According to r²SCAN, SrCuGa (211) (P213) has a surface energy of 0.90 J/m^2. At the r²SCAN+rVV10 level, Os2TiSi (Fm-3m) shows a G of 160 GPa and a Young's modulus of 410 GPa. At the HSE06 level, Na9Ag3BiNb3O16 (R3m) shows a computed band gap E_g of 1.33 eV. According to r²SCAN+rVV10, strontium nitrate (111) (Pa-3) has an ionization potential of 7.96 eV.